When Rb2PdO2 in Cmc2_1 (at the lattice parameters of K2PdO2) is calculated with r²SCAN0, the theoretical smallest direct gap is 4.362 eV.
We ran r²SCAN+rVV10 on Na2AlGaS4 in I-4 and found that its formation energy is -1.32 eV/atom.
We ran MS2 on VIrCo in P6_3/mmc (-0.75% equibiaxial strain in (0001)) and found that its theoretical band gap is 0.00 eV.
When InAlGa2TeSe3 in Cm (-0.8% equibiaxial strain in (100)) is calculated with rVV10 (remark: without LO-TO splitting), the highest zone-center phonon frequency is 354 cm-1.